rev-vdW-DF2 run on Al(CH3)3Br adsorbate on Mo(321) (remark: some starts fell apart, so it may be short-lived) finished: nearest surface Mo distance from adsorbate Br = 2.70 angstrom, nearest surface Mo distance from adsorbate C = 2.60 angstrom, Al–Br bond distance in the adsorbate = 2.71 angstrom, d_max(Al-C) within the adsorbate = 2.02 angstrom